DFT results

## Ag2HgSSnTe3 (Cm), lanthanum substituting for mercury (La_Hg), in the growth that favours it most
r²SCAN+rVV10 with HSE06 band edges results
formation energy (EF = Eg/2): 1.99 eV

## AgBSe2 (I-42d), boron-site vacancy (V_B), in the growth that favours it most
r²SCAN with HSE06 band edges results
ΔEf(q = +2) with the Fermi energy at the VBM: 0.86 eV
ΔEf(q = +1) with the Fermi energy at the VBM: 0.55 eV
ΔEf(q = 0) with the Fermi energy at the VBM: 1.24 eV
ΔEf(q = -1) with the Fermi energy at the VBM: 1.68 eV
ΔEf(q = -2) with the Fermi energy at the VBM: 2.52 eV
ΔEf(q = -3) with the Fermi energy at the VBM: 3.42 eV

## ZnBe2Se3 (Cc), (33-1) surface, ending in Se over ZnBe2Se2, from the bulk band edges
DFT-r2SCAN results
IP: 6.10 eV

## sodium trithiophosphate (110) surface (Cmc21), NaS-terminated, with NaS and PO beneath
DFT-r2SCAN results
outward relaxation of surface Na atoms relative to the slab center: -0.13 Å
outward relaxation of surface S atoms relative to the slab center: 0.05 Å

## C6H12Ga4O18P6 (010) surface (P-1), Ga-terminated, with O beneath, from the bulk band edges
DFT-HSE06 results
electron affinity χ: 1.88 eV

## LaCF (C2/m), (001) surface, ending in F over La
DFT-r2SCAN results
work function: 2.55 eV

## Ba3Ca2Si2N6 (C2/c), Li on Ca's site
DFT-HSE06 results
remark: further charges may be stable
(0/1-) defect level above the top of the valence band: 0.32 eV
(0/1-) defect level below the bottom of the conduction band: 2.32 eV

## elemental silicon-I, indium–zinc defect pair (In_Si–Zn_Si)
DFT-HSE06 results
remark: shallow levels aren't counted
upper limit of the stable charge-state range: 0 e
lowest stable net charge: -1 e

## bismuth pyrotitanate (C2/m), chlorine substituting for oxygen (Cl_O), site 8j at 0.23 0.33 0.74
r²SCAN with HSE06 band edges results
remark: further charges may be stable
number of singly occupied orbitals in the +1 charge state: 0.00
number of singly occupied orbitals in the 0 charge state: 1

## β-gallium sesquioxide (C2/m), chlorine–iron defect pair (Cl_O–Fe_Ga)
PBE0 results
(1+/0) defect level above the top of the valence band: 3.42 eV

## Ag5F2S4V (010) surface (Amm2), Ag2F-terminated, with S beneath, from the bulk band edges
DFT-HSE06 results
IP: 6.23 eV

## wurtzite gallium mononitride, vacancy–fluorine defect pair (V_Ga–F_i)
DFT-r2SCAN results
remark: v_Ga–F_i can rearrange into a lower defect
(1-/2-) defect level above the top of the valence band: 1.56 eV

## CdMg2Te3 (Cc), cadmium-site vacancy (V_Cd)
r²SCAN+rVV10 with HSE06 band edges results
(1-/2-) defect level above the top of the valence band: 1.36 eV
(1-/2-) defect level below the bottom of the conduction band: 1.35 eV

## ZnSnSbAs (I-42d), random alloy
r²SCAN+rVV10 results
volume per atom: 27.9 Å^3/atom

## chalcopyrite-type zinc germanium diphosphide, antimony substituting for germanium (Sb_Ge)
DD-RSH-CAM results
(1+/0) defect level above the top of the valence band: 1.65 eV
(1+/0) defect level below the bottom of the conduction band: 0.26 eV
(0/1-) defect level above the top of the valence band: 1.80 eV
(0/1-) defect level below the bottom of the conduction band: 0.11 eV

## Fe3CoB4 (Pm), (012) surface, ending in 2 B over FeCo and, on the other side, ending in 2 B over 2 Fe
DFT-r2SCAN results
average surface energy of the two slab faces: 2.13 J m⁻²
tensile surface stress averaged over both faces and all in-plane directions: 4.2 N/m